PBE+U predicts that FeZn2F6 [P42/mnm] has a net moment of 0.44 μB/atom.